First-principles data

Compound; Symmetry; System; Method; Remark; Result
diamond cubic Si; Fd-3m; substitutional O dopant, substituted fraction x = 1/54; DFT (r2SCAN); doubtful; "total magnetic moment per cell 0.250 Bohr magnetons; maximum site-projected spin moment 0.093 Bohr magnetons"
GaBaLiF₆; P312; neutral H interstitial, 27-atom supercell; RPBE; -; "total magnetic moment per cell 1 Bohr magnetons; maximum site-projected spin moment 0.868 Bohr magnetons"
AlTlF₄; I4/mcm; S-for-F substitution (1-fold site), substituted fraction x = 1/16; DFT (PBEsol); doubtful; total magnetic moment per cell 1 Bohr magnetons
B1 LiCl; -; S-for-Cl substitution, substituted fraction x = 1/27; PBE+D4; -; "total magnetic moment per cell 1 Bohr magnetons; maximum site-projected spin moment 0.440 Bohr magnetons"
PtCs₂C₂; P-3m1; Ir-for-Pt substitution, substituted fraction x = 1/6; DFT (PBEsol); doubtful; "total magnetic moment per cell 1 Bohr magnetons; maximum site-projected spin moment 0.456 Bohr magnetons"
Mo₂STe₃; P-3m1; P-for-S substitution, dopant: P, 16.7%; rev-vdW-DF2; doubtful; "total magnetic moment per cell 0.122 Bohr magnetons; maximum site-projected spin moment 0.023 Bohr magnetons"
perovskite NiKF₃; Pm-3m; neutral K vacancy, 40-atom supercell; DFT (PBE); doubtful; "total magnetic moment per cell 0.003 Bohr magnetons; maximum site-projected spin moment 1.625 Bohr magnetons"
NbTaO₅; Pm; N-for-O substitution (site 3 of 5), dopant: N, 10%; DFT (PBEsol); doubtful: the moment doesn't fit the electron count, so bands are partly filled on this k-mesh; "total magnetic moment per cell 0.760 Bohr magnetons; maximum site-projected spin moment 0.388 Bohr magnetons"
GeSi₂N₄; Pm; C-for-N substitution (site 2 of 8), dopant: C, 12.5%; DFT (PBEsol); doubtful; "total magnetic moment per cell 0.111 Bohr magnetons; maximum site-projected spin moment 0.044 Bohr magnetons"
beta-BaFe2S4; I4/m; neutral Ba interstitial, 28-atom cell; WC; -; "total magnetic moment per cell 0.000 Bohr magnetons; maximum site-projected spin moment 2.617 Bohr magnetons"
Al₅P₄As; R3m; neutral P vacancy (site 1 of 4), 30-atom supercell; DFT (LDA); doubtful; "total magnetic moment per cell 0.333 Bohr magnetons; maximum site-projected spin moment 0.098 Bohr magnetons"
ε-FeSi; P213; Mn substituting for Fe, 25% Mn; DFT (PBEsol); -; "total magnetic moment per cell 1 Bohr magnetons; maximum site-projected spin moment 0.576 Bohr magnetons"
Ga₂TeSe; P6₃mc; As-for-Se substitution, substituted fraction x = 1/8; r2SCAN+D3(BJ); doubtful: the moment doesn't fit the electron count, so bands are partly filled on this k-mesh; "total magnetic moment per cell 0.560 Bohr magnetons; maximum site-projected spin moment 0.064 Bohr magnetons"
ZnGeO₃ ilmenite; -; neutral Ge vacancy, 40-atom supercell; DFT (PBE); -; "total magnetic moment per cell 4 Bohr magnetons; maximum site-projected spin moment 0.428 Bohr magnetons"
Mg6CdZnO8; P4/mmm; neutral Mg vacancy (site 1 of 3), 32-atom cell; DFT (PBEsol); doubtful; "total magnetic moment per cell 0.369 Bohr magnetons; maximum site-projected spin moment 0.050 Bohr magnetons"
BiLi₂SbO₆; R3; neutral Li-on-Bi antisite, 40-atom supercell; DFT (PBEsol); -; "total magnetic moment per cell 4 Bohr magnetons; maximum site-projected spin moment 0.482 Bohr magnetons"
CuPt-ordered GaAlAs₂; R3m; neutral Ga vacancy, 28-atom supercell; DFT (PBEsol); doubtful: the moment doesn't fit the electron count, so bands are partly filled on this k-mesh; "total magnetic moment per cell 0.755 Bohr magnetons; maximum site-projected spin moment 0.345 Bohr magnetons"
alpha-cristobalite-like CO2; P41212; B substituting for C, 12.5% B; DFT (PBEsol); doubtful: the moment doesn't fit the electron count, so bands are partly filled on this k-mesh; "total magnetic moment per cell 0.643 Bohr magnetons; maximum site-projected spin moment 0.053 Bohr magnetons"
Cr₄MgCoO₈; F-43m; N-for-O substitution (next to 1 Co and 3 Cr), dopant: N, 12.5%; WC; not the ground state; "total magnetic moment per cell 14 Bohr magnetons; maximum site-projected spin moment 2.687 Bohr magnetons"
WCu₂P₂Cl₂; -; neutral Cl vacancy in a sheet, 28-atom supercell; DFT (PBE); -; "total magnetic moment per cell 1 Bohr magnetons; maximum site-projected spin moment 0.400 Bohr magnetons"
TaScBa₂O₆; P4/mmm; neutral O vacancy (next to 2 Sc), 30-atom supercell; DFT (PBE); doubtful: the moment doesn't fit the electron count, so bands are partly filled on this k-mesh; "total magnetic moment per cell 1.042 Bohr magnetons; maximum site-projected spin moment 0.081 Bohr magnetons"
willemite-II Si₃N₄; -; neutral N self-interstitial, 28-atom supercell; DFT (PBEsol); -; "total magnetic moment per cell 1 Bohr magnetons; maximum site-projected spin moment 0.302 Bohr magnetons"
Al₄PAs₂Sb; Pmm2; neutral Sb vacancy, 32-atom supercell; DFT (LDA); -; "total magnetic moment per cell 0.926 Bohr magnetons; maximum site-projected spin moment 0.265 Bohr magnetons"
Li2CdMn3O8; R-3m; neutral Mn vacancy, 28-atom cell; LDA+U; doubtful: the moment doesn't fit the electron count, so bands are partly filled on this k-mesh; "total magnetic moment per cell 13.83 Bohr magnetons; maximum site-projected spin moment 3.133 Bohr magnetons"